O-deficient site (V_O) with 2 H added, close to the a-HfO$_2$/a-Al$_2$O$_3$ interface, distance from interface 1 into the amorphous Al$_2$O$_3$: 0.1 Å by r²SCAN (remark: one site in one model; a lower structure may be missing; the passivant doesn't stay bonded at the defect; binding against interstitial H probably comes from the glass's unlike sites, not an attraction; includes a wider rearrangement of the stack; not checked against measurements) -> dissociation energy into 2 separate interstitial H atoms 4.6 Å into amorphous Al$_2$O$_3$ (positive if bound), Fermi level at midgap in amorphous HfO$_2$ 0.51 eV